1. GaEt3 adsorbed on dried amorphous SiO2, with strained, exposed Si and 1.4 free OH per nm², coverage 0.69 per nm², intact: RPBE-D3//r2SCAN+rVV10 (remark: the same calculation in r2SCAN+rVV10 missed its lab check; one small patch, and a learned potential made the glass; the surface is metastable, as it has a lower form; at best metastable, as a reacted form is lower in r2SCAN+rVV10) adsorption energy (negative if bound) -0.81 eV